Simulation summary

[PET-MAD] TiNb₄S₄ (001) (C2/m, #12): machine learning force field (MLFF) energy of nondissociative H₂ adsorption at MLFF-relaxed geometries = -0.16 eV
[PET-MAD] C54 titanium digermanide (311) (Fddd, #70): machine learning force field (MLFF) energy of nondissociative H₂ adsorption at MLFF-relaxed geometries = -0.51 eV